Computed values

ordered Hg$_{0.8}$Zn$_{0.2}$Se [No. 160] by HSE06 => calculated smallest direct gap 0.10 eV, calculated E$_g$ (with SOC) 0.00 eV
YAuO2 [R-3m] by HSE06 => calculated smallest direct gap 3.61 eV, calculated E$_g$ (with SOC) 3.33 eV
La$_3$Ag$_3$Sb$_4$ [No. 220] by HSE06 => calculated smallest direct gap 0.90 eV, calculated E$_g$ (with SOC) 0.68 eV
Ag$_2$HgGeTe$_4$ [No. 82] by HSE06 => calculated smallest direct gap 0.52 eV
SrHfGeO$_5$ [No. 15] by HSE06 => calculated smallest direct gap 5.47 eV
Zn$_3$In$_2$Se$_6$ [No. 146] by HSE06 => calculated smallest direct gap 1.87 eV, calculated E$_g$ (with SOC) 1.77 eV, density 5.21 g/cm3, energy above the convex hull of competing phases 17 meV atom⁻¹
chalcopyrite CdSnAs2 [I-42d] by HSE06 => calculated smallest direct gap 0.27 eV, calculated E$_g$ (with SOC) 0.19 eV [experiment: band gap = 0.26 eV (chalcopyrite)]
Aurivillius-phase SrBi2Ta2O9 [Cmc21] by HSE06 => calculated smallest direct gap 3.78 eV, calculated E$_g$ (with SOC) 3.78 eV [experiment: band gap = 3.94 eV (photoconductivity)]
CdGe2O5 [P-1] by HSE06 => calculated smallest direct gap 3.86 eV, calculated E$_g$ (with SOC) 3.69 eV
K$_2$CdTe$_2$ [No. 72] by r²SCAN+rVV10 => calculated smallest direct gap 2.40 eV
InAsO$_3$ [No. 148] by HSE06+D3 => calculated smallest direct gap 4.35 eV, calculated E$_g$ (with SOC) 4.12 eV, density 5.42 g/cm3, energy above the convex hull of competing phases 69 meV atom⁻¹
Pm$_2$Se$_3$ [No. 62] by HSE06 (remark: 4f levels left out) => calculated smallest direct gap 0.92 eV, calculated E$_g$ (with SOC) 0.85 eV